Computed values

formula & space group & case & theory & remark & result \\
\hline
TiVN & Cmmm & - & GFN1-xTB (tight binding) & - & mean atomic volume 10 Å³ per atom \\
CsIF$_{6}$ & R$\bar{3}$, no. 148 & (11$\bar{2}$0) slab, film thickness 4.1 Å & HISS & - & computed E$_{g}$^dir 5.598 eV \\
ZrSnTe$_{4}$ & Imma, no. 74 & (110) slab, film thickness 8.4 Å & HSEsol & doubtful: this k-mesh is coarse for a metal & valence band maximum below the vacuum level 5.8 eV \\
AlB5N6 & P3m1 & - & GW (G0W0 from HSE06) & - & computed maximum bandgap in the neighbourhood of the Fermi energy 5.291 eV; computed occupied-unoccupied gap 5.291 eV \\
Na$_{2}$AuSn$_{3}$ & P6$_{3}$/mmc, no. 194 & W$_\text{Na}$ (6-fold site), 1 of 8 replaced & r²SCAN+rVV10 & doubtful: the moment doesn't fit the electron count, so bands are partly filled on this k-mesh & cell spin magnetic moment 2.843 μB; maximum site-projected spin moment 1.930 μB \\
InAl3Sb4 & Cm & (010) surface, 8.9 Å film & HSE06 & - & γ$_{surf}$ 0.6 J/m^2 \\
Al$_{4}$Ta$_{2}$C$_{5}$ & C2/m, no. 12 & V$_\text{C}^{0}$ (next to 3 Al and 3 Ta), 33 atoms per supercell & PBEsol & - & density of states N(E) averaged over approximately E$_{F}$ ± 0.4 eV 0.147 states/eV per atom \\
PbHf$_{2}$ZrO$_{7}$ & P2$_{1}$/m, no. 11 & - & HSE06 & doubtful: it includes the strain energy of another functional's geometry & mixing enthalpy with respect to P21/m PbZr$_{3}$O$_{7}$ and P21/m PbHf$_{3}$O$_{7}$ -0.674 meV atom⁻¹ \\
LaCrCl$_{2}$F$_{4}$ & I4/mmm, no. 139 & - & r²SCAN+rVV10 & - & E$_{f}$ -3.2 eV per atom \\
FeCo$_{6}$Ga$_{3}$ & P2$_{1}$/m, no. 11 & (010) slab, film thickness 6.0 Å & r2SCAN & - & mean nearest-neighbour distance 2.407 angstrom; z$_{max}$ − z$_{min}$ of the slab's atomic positions 4.461 angstrom; minimum distance between any two atoms 2.366 angstrom \\
BeHg$_{4}$Se$_{5}$ & I$\bar{4}$, no. 82 & P$_\text{Se}$ (next to 4 Hg), with 20% phosphorus & HSE06 & - & computed maximum bandgap in the neighbourhood of the Fermi energy 0.641 eV; computed occupied-unoccupied gap 0.000 eV \\
Y$_{3}$Sc$_{2}$InN$_{6}$ & Cmmm, no. 65 & - & r²SCAN+D3(BJ)-ATM & - & electron effective mass 0.30 m_e \\
ordered In$_{0.4}$Al$_{0.6}$Sb & Imm2, no. 44 & - & PBEsol & - & computed VBM–CBM gap 0.6 eV \\
SnPtSe$_{4}$ & C2/m, no. 12 & 2D sheet, layer count 1 & HSE06 & - & valence band maximum below the vacuum level 6.1 eV \\
La2PtPd2 & Immm & (100) surface, 12.4 Å film & rev-vdW-DF2 & - & work function Φ 3.4 eV \\
AgPS4 & P-1 & Ge substituting for P, 1 in 6 & r²SCAN+D3(BJ) & doubtful: the moment doesn't fit the electron count, so bands are partly filled on this k-mesh & cell spin magnetic moment 0.750 μB; maximum site-projected spin moment 0.133 μB \\